DFT results

| crystal | space group | case | method | remark | result | observed |
|---|---|---|---|---|---|---|
| Hf5TiN6 | R32 | Pb incorporated on the Hf sublattice (site 1 of 2), sublattice concentration 1/20 | HSE06 | - | density of states N(E) averaged over approximately EF ± 0.4 eV 0.210 states/eV per atom | - |
| hcp Co | P63/mmc | substitutional Ge, sublattice concentration 1/36 | MGGAC | doubtful | net spin magnetization integrated over the cell 61.57 Bohr magnetons | - |
| Mg2IrAl3 | R-3m | Au incorporated on the Ir sublattice, sublattice concentration 1/8 | MS-B86bl | - | density of states N(E) averaged over approximately EF ± 0.4 eV 0.364 states/eV per atom | - |
| trirutile LiNbWO6 (100) | - | film 7.0 angstroms in thickness | HSE06 | - | E_vac − E_VBM 8.85 eV | - |
| Ca2Al2O5 | Ima2 | - | PBEsol | - | heat of formation -3.12 eV per atom | Ca2Al2O5 (phase not stated): formation enthalpy = -704 kcal/mol, or -3.39 eV/atom (298 K) |
| In3Al4P4Sb3 | R3m | neutral Sb-site vacancy (site 2 of 3), 42-atom supercell | PBEsol | - | average outward displacement of the defect's nearest neighbors -0.642 angstrom; maximum host-atom displacement Δr_max 1.711 angstrom | - |
| Fe6Co5Ni | - | thin (10-10)-oriented layer, roughly 10 Å in thickness, a {211} face of the cubic parent, outermost iron substituted with platinum | HSE12s | - | work function φ 4.88 eV | - |
| ScGaAlInN4 | Pm | - | PET-OMat-S+D3(BJ) (machine-learned potential) | - | volume 12.9 Å^3/atom | - |
| Ba2AuSe | Pmmn | (001) surface, 9.4 Å film | SOGGA | doubtful: it includes the strain energy of another functional's geometry | surface energy per unit area 0.59 J/m² | - |
| LaYNi2Ge4 (110) | Amm2 | film 7.4 angstroms in thickness | r2SCAN+rVV10 | - | work function φ 3.86 eV | - |
| CaTi2O4 | Cmcm | - | r2SCAN+rVV10 | - | density of states N(E) averaged over approximately EF ± 0.4 eV 0.413 states/eV per atom | - |
| YRhZn | P-62m | - | LDA | doubtful: it includes the strain energy of another functional's geometry | heat of formation -0.67 eV per atom | - |
| Mo5RuIrAl | Pmm2 | - | r²SCAN | - | lattice constant a 4.907 angstrom; lattice constant b 4.933 angstrom; cell length c 4.958 angstrom | - |
| ScZr2Zn3 | P4/mmm | - | PBEsol | - | heat of formation -0.32 eV per atom | - |
| ordered Mg1.5Zn1.5La (11-20) | R3m | film 10.0 angstroms in thickness | SG4 | doubtful: it includes the strain energy of another functional's geometry | surface energy per unit area 1.03 J/m² | - |
| Ti3PtSi4 | Pm | neutral Pt-site vacancy, 32-atom supercell | PBEsol | - | density of states N(E) averaged over approximately EF ± 0.4 eV 0.587 states/eV per atom | - |
| Sc2Zn3Si | Fmmm | neutral Sc-site vacancy (next to 2 Sc, 4 Si and 8 Zn), 36-atom supercell, referenced to the pure elements | PET-OMat-S (machine-learned potential) | - | formation enthalpy 2.43 eV | - |
| CsMgTlF4 | I4mm | neutral F vacancy (2-fold site), 35-atom cell | r²SCAN | - | net spin magnetization integrated over the cell 0.999 Bohr magnetons; largest atomic spin magnetic moment 0.049 Bohr magnetons | - |
| Mg2Ga2S2Se3 | P-3m1 | - | rVV10 | - | compression modulus 41 GPa | - |
| HfTiWGe6 | P2 | neutral Ti-on-W antisite, 36-atom cell | vdW-DF-cx | - | density of states N(E) averaged over approximately EF ± 0.4 eV 0.331 states/eV per atom | - |
| CaSb2S4 | P1 | neutral S interstitial, 28-atom supercell | HSE06 | - | calculated maximum gap around the Fermi energy 1.764 eV; calculated energy gap between occupied and unoccupied states 1.764 eV | - |
| Sr6TiMnSn2O14 | Amm2 | - | HSE06 | - | harmonic mean of the directional hole effective masses 1.438 m_e; largest atomic spin magnetic moment 2.746 Bohr magnetons | - |
| Cd7HgS2Se6 | P3m1 | neutral S-site vacancy (next to 4 Cd), 32-atom supercell, referenced to the pure elements | PBEsol | - | formation enthalpy 2.87 eV | - |
| Al4P3As | Amm2 | neutral P vacancy (site 1 of 4), 32-atom cell | r²SCAN | doubtful | net spin magnetization integrated over the cell 0.999 Bohr magnetons | - |